DFT results

When a Zn atom (bonded to 4 O; 3.45 Å from the defect) at interstitial H (charge -1; as H on metal; nearest metals Ga at 1.7 Å, Zn at 1.7 Å, Zn at 3.4 Å, In at 3.6 Å and Zn at 3.6 Å) in InGaZnO₄ (amorphous, low density, 4.75 g/cm³) is calculated with r²SCAN (remark: not checked against measurements; a learned potential made the glass; usually not the lowest form at this charge; without the cell's charged background, about 0.2 eV higher per unit of positive charge; with the core hole its sign may differ), the Zn 1s binding energy shift without final-state effects, relative to the Zn average in the defect-free film is -0.47 eV and the initial-state Zn 1s core-level binding energy shift relative to the same atom in the defect-free structure is -0.23 eV.